First-principles data

Crystal  Symmetry  Case  Method  Result
UCu2As2  P-3m1  Au substituting for Cu, 1 in 12  PBEsol+D3(BJ)  density of states within about 0.4 eV of the Fermi level 1.043 states/eV per atom; spin polarisation near the Fermi level 91.32 %; net spin moment of the cell 12 μB; largest spin moment on one atom 1.831 μB
monoclinic Ga2Te4Se  C2/m  -  HSE06+D3(BJ)  shear modulus (Hill average) 20.19 GPa; Young's modulus (Hill average) 49.11 GPa; highest zone-centre vibration of the computed cell 265.8 cm⁻¹; Poisson's ratio (Hill average) 0.216
monoclinic TiZrHf3Se10  Cm  nanosheet, 1 monolayer  r²SCAN+D3(BJ)  formation energy -1.41 eV per atom
Y6Ga6SeS2  C2/m  -  BEEF-vdW  calculated band gap 0.00 eV